Simulation summary

Ti5Nb3 intermetallic (Pmm2) by r²SCAN => average Bader volume per Ti atom 15.1 Å^3, average Bader volume per Nb atom 22.0 Å^3
silver nickel palladium oxide (AgNiPdO4) (Imma) by r2SCAN+U => average Bader volume per Ag atom 18.0 Å^3, average Bader volume per Ni atom 8.4 Å^3, average Bader volume per Pd atom 11.4 Å^3, average Bader volume per O atom 10.9 Å^3
NiGeSbO6 (P-31c) by r2SCAN+U => average Bader volume per Ni atom 9.0 Å^3, average Bader volume per Ge atom 6.1 Å^3, average Bader volume per Sb atom 9.0 Å^3, average Bader volume per O atom 11.8 Å^3
La4Ag2N (I4/mmm) by r²SCAN => average Bader volume per La atom 26.3 Å^3, average Bader volume per Ag atom 38.5 Å^3, average Bader volume per N atom 15.0 Å^3
Ba2EuO4 (I4/mmm) by r²SCAN => average Bader volume per Ba atom 25.5 Å^3, average Bader volume per Eu atom 13.3 Å^3, average Bader volume per O atom 16.2 Å^3
CrMn2Pt (P4/mmm) by r²SCAN => average Bader volume per Cr atom 12.0 Å^3, average Bader volume per Mn atom 11.9 Å^3, average Bader volume per Pt atom 21.8 Å^3
lithium strontium nickel hydride (Li2SrNiH8) (P-3m1) by r²SCAN => average Bader volume per Li atom 3.4 Å^3, average Bader volume per Sr atom 19.2 Å^3, average Bader volume per Ni atom 11.3 Å^3, average Bader volume per H atom 9.3 Å^3
scandium americium tantalum oxide (ScAm2TaO7) (Imma) by r²SCAN => average Bader volume per Sc atom 8.5 Å^3, average Bader volume per Am atom 17.4 Å^3, average Bader volume per Ta atom 9.0 Å^3, average Bader volume per O atom 13.3 Å^3
Ca4RhP (P4/mmm) by r²SCAN => average Bader volume per Ca atom 16.5 Å^3, average Bader volume per Rh atom 53.2 Å^3, average Bader volume per P atom 44.5 Å^3
MnFeTi(PO4)3 (R3c) by r2SCAN+U => average Bader volume per Mn atom 11.6 Å^3, average Bader volume per Fe atom 7.3 Å^3, average Bader volume per Ti atom 6.9 Å^3, average Bader volume per P atom 2.8 Å^3, average Bader volume per O atom 15.4 Å^3
SbSe2 (C2/m) by r2SCAN+rVV10 => average Bader volume per Sb atom 24.5 Å^3, average Bader volume per Se atom 28.9 Å^3
Se4Ta2Te2V (P3m1) by r2SCAN+rVV10 => average Bader volume per Ta atom 14.1 Å^3, average Bader volume per V atom 11.2 Å^3, average Bader volume per Te atom 33.3 Å^3, average Bader volume per Se atom 28.0 Å^3
Cu2TiSb (P4/mmm) by r²SCAN => average Bader volume per Cu atom 14.2 Å^3, average Bader volume per Ti atom 10.7 Å^3, average Bader volume per Sb atom 22.0 Å^3
gamma-Al4Cu9 by r²SCAN => average Bader volume per Cu atom 14.4 Å^3, average Bader volume per Al atom 7.6 Å^3
F2GeO (P21) by r2SCAN+rVV10 => average Bader volume per Ge atom 7.4 Å^3, average Bader volume per O atom 15.7 Å^3, average Bader volume per F atom 15.2 Å^3
Mg4PdPt (C2/m) by r²SCAN => average Bader volume per Mg atom 7.0 Å^3, average Bader volume per Pd atom 37.5 Å^3, average Bader volume per Pt atom 40.1 Å^3